DFT results

compound & space group & system & functional & result \\
\hline
intermetallic Ni$_3$Cu$_3$Al$_2$ & P$\bar{4}$m2 & (110) in-plane biaxial strain of -1.5%, no out-of-plane cell relaxation & PET-OMat-S (machine-learned potential) & E(ε) − E(0) 6.185 meV/atom; average of the two in-plane principal stresses (tension taken as positive) -5.848 GPa \\
Pb$_4$SnSe$_5$ (lead tin selenide) & I4/mmm & [001] axis strained uniaxially by -1.6% & GFN1-xTB (tight binding) & E(ε) − E(0) 6.098 meV/atom; stress along the uniaxial loading direction (positive for tension) -4.989 GPa \\